r2SCAN run on orthorhombic RhSi (Pnma, no. 62), vacancy-mediated migration of beryllium, on Si's site, paired with a vacancy of Si, axes b < a < c, rich limits set by the pure elements or spontaneous vacancies, ignoring other compounds (remark: this method missed its lab check; diffusion in real samples may be far faster) finished: activation energy for diffusion including vacancy formation in the rhodium-rich limit = 2.08 eV, activation energy for diffusion including vacancy formation in the silicon-rich limit = 3.77 eV
r²SCAN on PBEsol geometries run on tetragonal CuAl₂ (I4/mcm, no. 140), randomly distributed substitutional W on Al sites, 6.2 per 100 lattice sites, or 9% of the Al sites finished: density of states at the Fermi level = 0.34 states/(eV atom)
RPBE-D3(0) on r²SCAN+rVV10 geometries run on one Cl atom on free-standing monolayer 1H-WSe2 with two Se vacancies, one in each face and as close as they can be (remark: r2SCAN+rVV10 missed the one such barrier measured; bonds of the sheet break open; partly strain, at r2SCAN+rVV10's lattice constant) finished: energy barrier for passing through the sheet from the landing site = 3.20 eV, energy at the translocation transition state referenced to the gas-phase atom = 0.42 eV, relative energy at the transition state for passing through the sheet (reference ½ Cl₂) = 1.72 eV, saddle-point energy for passage through the sheet, relative to the pristine-sheet adatom = 1.47 eV
BEEF-vdW on rev-vdW-DF2 geometries run on pristine Al(111), ordered monolayer of the sulfonic acid C6H6O3S (R-SO3H → RSO3* + ½ H2, R = phenyl), 4.84 molecules per nm², 2 per cell (remark: not checked against measurements) finished: work function of the unfunctionalized surface = 4.28 eV
rev-vdW-DF2 on r²SCAN+rVV10 geometries run on a-Ta₃N₅, reaction Ta-N + CH3OH → Ta-OCH3 + H-N of one molecule with one Ta-N bond, lowest found in a search over such bonds (remark: barely checked against measurements; a learned potential made the glass; probably about 0.2 eV too low, to judge by coupled cluster on molecules; the search is unsure in glasses with a metal; the molecule may have easier ways to react; the attacked bond doesn't fully break) finished: transition-state energy relative to the gas-phase molecule and pristine glass = 1.31 eV
r²SCAN+rVV10 run on H/Ge(110) at a coverage of one H on every top-layer Ge atom, etch step (*Ge)(*GeH)2GeBr + HF(g) → (*Ge)(*GeH)GeBrF + *GeH2 (HF breaking the Ge-Ge chain bond), 1.36 nm² cell finished: zero-point energy term ΔZPE in the reaction barrier from the adsorbed state = -0.15 eV, change in zero-point energy from the separated reactants to the transition state = -0.09 eV, change in zero-point energy upon adsorption, before reaction = 0.05 eV, ZPE correction to the reaction energy (separated reactants → product) = 0.01 eV
optB88-vdW//rev-vdW-DF2 run on surface step Al(C₂H₅)₃* → Al(C₂H₅)₂* + C₂H₅* on aluminum/copper-terminated η2-CuAl(001), cell axes b < c < a (remark: this method puts whole depositions too far uphill) finished: reaction energy with each species adsorbed separately = -0.42 eV
HSE06 run on AlN, complex of a germanium substitutional on aluminum and a beryllium substitutional on aluminum, charge +1, spin 1/2, about C1 symmetry, nucleus: N with 3 Al at 1.88 to 1.89 Å, with the most spin finished: ¹⁴N HFC principal value A_ii (lowest in magnitude) = -13.1 MHz, ¹⁴N HFC principal value A_ii (second largest in magnitude) = -13.1 MHz, largest-magnitude principal value of the ¹⁴N hyperfine tensor = 92.9 MHz, core-polarization correction to the ¹⁴N Fermi-contact hyperfine coupling = -35.1 MHz
HSE06 on r²SCAN+rVV10 geometries run on wurtzite AlN with Zn on 8.33% of the cation sites and Ti on 8.33% of the cation sites, (0001) film at +1% biaxial strain, one quasi-random Al40Zn4Ti4N48 cell, uniform polarization reversal through the layered hexagonal structure finished: computed bandgap energy (at the transition state) = 2.3 eV
HSE06 on r²SCAN geometries run on amorphous In-Ga-Zn oxide (In:Ga:Zn = 2:3:1), In atom (bonded to 6 O; 2.61 Å from the defect) at interstitial H (charge -1; as a hydroxyl; nearest metals Ga at 2.5 Å, In at 2.6 Å, In at 2.7 Å, In at 3.0 Å and In at 3.2 Å) (remark: such values missed their lab check, which had only other elements; a learned potential made the glass; it may ionize in a larger cell; metals trap two of the electrons, and in HSE06 such forms are almost never as stable as charge +1) finished: ¹¹⁵In nuclear quadrupole coupling constant (C_Q) = -117 MHz
r²SCAN on r²SCAN+rVV10 geometries run on hydroxylated β-Ga₂O₃(010) (5.8 terminal OH/nm², 5.8 bridging OH/nm²), O atom (in C4H10GaO3; bonded to 2 O; accepting an H bond from O) of the adsorbed product of the step O-GaEt2* + O3 → O-GaEt(CH2CH2-OOOH)* (earlier: GaEt3 binds at O-H and loses Et as C2H6), coverage 0.73 per nm² (remark: the product may have lower forms; less sure, as electrons probably drifted into a level that the hole pulls down) finished: Bader charge on O in the core-hole state, including the charge of the hole = -0.01 e, adsorbate Bader electron gain in the core-hole state (overstates charge transfer) = 0.19
PBEsol on r²SCAN geometries run on Nb2N (P-31m), Zn migration by the vacancy mechanism, on Nb's site, paired with a vacancy of Nb (remark: the same calculation in r2SCAN missed its lab check) finished: activation energy for diffusion with a frozen-in vacancy concentration = 2.94 eV
r2SCAN run on amorphous In-Ga-Zn-O (In:Ga:Zn = 1:3:6), O atom (neighbours Zn at 1.89 Å (which has 4 O), Zn at 2.02 Å (4 O), Ga at 2.02 Å (5 O), Zn at 2.03 Å (4 O); 3.12 Å from the defect) at an O vacancy with one H 3.6 Å away (charge -1; as H on metal; the missing O was bonded to 4 Zn; the metals nearest to the vacant site are Zn at 1.6 Å, In at 1.6 Å, Zn at 1.9 Å, Zn at 3.3 Å and Zn at 3.5 Å) (remark: such values missed their lab check; a learned potential made the glass; metals trap two of the electrons, and in HSE06 such forms are almost never as stable as charge +1) finished: ¹⁷O quadrupolar coupling constant C_Q = -1.55 MHz, electric field gradient asymmetry parameter = 0.20
r2SCAN run on cubic OsAl (Pm3̄m, no. 221), free-standing (110) nanofilm (thickness 0.21 nm), 1 atomic layer, 300 K, current along [1-10] (remark: not checked against measurements; the relaxation wasn't fully converged; magnetic here, unlike the bulk, perhaps spuriously) finished: ballistic conductance divided by width (G_b/W) = 4.16 G₀/nm, area-specific ballistic conductance G_bal/A = 1.52 ×10¹⁵ S/m², ballistic conductance per area normalized to the bulk value = 1.12, ratio of electrical conductivity to that of the bulk for a common constant relaxation time = 1.56, G↑/(G↑ + G↓) in the ballistic limit (↑ = majority spin) = 47 %
DD-PBE0 on HSE06 geometries run on HfZrO₄ (Pc, no. 7), complex of a magnesium substitutional on hafnium and a fluorine substitutional on oxygen, polar orthorhombic phase, Hf and Zr in alternate (001) planes, charge 0, spin 1/2, on the O site with 1 Hf and 2 Zr at a mean 2.11 Å, about C1 symmetry, nucleus: Zr with 7 O at 2.01 to 2.27 Å, 2.27 Å from the atom with the most spin (remark: this charge is never the stable one; the isotropic part lacks core polarization) finished: ⁹¹Zr anisotropic hyperfine coupling constant b (A∥ = a + 2b) = 0.27 MHz
r2SCAN run on monoclinic HfO₂ (P2₁/c, no. 14), complex of a tin substitutional on hafnium and a nitrogen substitutional on oxygen, in its lowest form at each charge (remark: the supercell may bias an open shell's anisotropy; not checked against measurements) finished: slope of defect formation energy vs. (001) biaxial tensile strain, charge state +2, Fermi level at VBM = -17 meV/%, formation energy change per unit tensile strain under [100] uniaxial stress, q = +2, E_F at the valence band maximum = 24 meV/%
rev-vdW-DF2//r²SCAN+rVV10 run on GaEt3 adsorbed on bare rutile TiO2(110), coverage 0.87 per nm², intact (remark: not checked against measurements; depends on the slab's thickness; at best metastable, as a reacted form is lower in r2SCAN+rVV10) finished: E_slab+ads − E_slab − E_ads,free = -1.03 eV
ωB97M-V/SMD//B3LYP-D4 run on first transition state in the aqueous cleavage of the Si-O bond of Si(OSiH3)(OH)2-OH (a cluster model of SiO2) by OH⁻, 3 further explicit waters, etchant at 1 mol/L, associative path; at this point: Si-O forms finished: Si-O Wiberg bond order (bond to the leaving group) = 0.72, intrinsic atomic orbital (IAO) charge on the Si center = 1.89 e, IAO-derived partial atomic charge on the O being displaced = -0.92 e, Wiberg bond order of the Si–O bond being formed = 0.21
HSE06 ΔSCF on r²SCAN+rVV10 geometries run on amorphous Al₂O₃ with a surface OH density of 7.2 nm⁻², Ta atom (in C16H41N4Ta; bonded to 4 N, and to O of the surface) of reacted Ta(NtBu)(NEt2)3 (turned into C16H41N4Ta (with H2 from the slab, on O)), coverage 0.45 per nm² (remark: not checked against measurements; one small patch, and a learned potential made the glass; the surface is metastable, as it has a lower form; other products may be lower; less sure for a transition metal in a compound) finished: core-level Ta 4f7/2 binding-energy shift (relative to Ta bonded to 4 N in gaseous Ta(NtBu)(NEt2)3) = 0.79 eV
B3LYP-D4/C-PCM run on Ga–Sb oxidation by Br₂(aq) in GaSb modeled as the Ga(OH)₂(H₂O)-SbH₂ cluster, 3 further explicit waters, etchant at 1 mol/L, multistep oxidation (remark: this method missed its lab check; a lower path may exist; a deeper minimum may come first, from which it would be higher; rough, as its top isn't a saddle; the metal has fewer neighbors than in many solids, so may react far more easily than its film; the metal may hold too few waters; ωB97M-V's barriers on metals are below measured ones) finished: Gibbs free energy increase at 25 °C between the two points that define the ωB97M-V barrier = 14.4 kJ mol⁻¹
G0W0@ωB97X-D3(BJ)//ωB97X-D3(BJ) run on gaseous HfCl(OMe), name: chloro(methoxo)hafnium (remark: not checked against measurements; the spin-orbit correction may lower a closed shell slightly too much) finished: electron binding energy of occupied level 1, numbered downward from the highest with degenerate levels taken together = 7.2 eV, electron binding energy of occupied level 2, numbered downward from the highest with degenerate levels taken together = 11.5 eV, electron binding energy of occupied level 3, numbered downward from the highest with degenerate levels taken together = 11.9 eV, electron binding energy of occupied level 4, numbered downward from the highest with degenerate levels taken together = 12.5 eV, electron binding energy of occupied level 5, numbered downward from the highest with degenerate levels taken together = 16.1 eV, electron binding energy of occupied level 6, numbered downward from the highest with degenerate levels taken together = 16.2 eV
rev-vdW-DF2 run on a bilayer of GaSe-type In2SSe (Se-In-In-S from the bottom) on GaSe-type In2SSe (S-In-In-Se from the bottom) sliding from AbbA BaaB to AbbA CbbC stacking, sites lettered from the bottom, anions in capitals (remark: not checked against measurements; sensitive to the choice of valence shells) finished: interlayer binding energy (in AbbA CbbC stacking) = 16.13 meV/Å², sliding energy barrier out of the AbbA CbbC stacking = 19.08 meV per unit cell, sliding barrier per area (out of AbbA CbbC stacking) = 1.407 meV/Å², interlayer sliding barrier for sliding away from AbbA BaaB stacking = 15.21 meV per unit cell, peak interlayer shear stress (out of AbbA CbbC stacking) = 315 MPa
r2SCAN run on amorphous indium zinc oxide with an atomic In:Zn ratio of 2:1, O atom (bonded to 3 In and 1 Zn; 3.88 Å from the defect) at interstitial H (charge +1; as a hydroxyl; nearest metals Zn at 2.3 Å, In at 2.6 Å, In at 2.7 Å, In at 2.7 Å and In at 2.8 Å) (remark: such values missed their lab check; a learned potential made the glass; the structure isn't a minimum in HSE06) finished: ¹⁷O quadrupolar coupling constant C_Q = -2.40 MHz, electric field gradient asymmetry parameter = 0.76
r2SCAN run on InP (F4̄3m, no. 216), ordered alloy with yttrium at a site fraction x = 1/8 on the indium sublattice, neutral In7YP8 cell of symmetry F-43m, in tension along [111], other stresses relaxed finished: shortest interatomic distance d(In–P) at the highest stress for pairs that were neighbours before straining = 2.55 Å, d_max(In–P) at peak stress over pairs that are neighbors at zero strain = 3.06 Å, shortest interatomic distance d(Y–P) at the highest stress for pairs that were neighbours before straining = 2.71 Å, d_max(Y–P) at peak stress over pairs that are neighbors at zero strain = 2.87 Å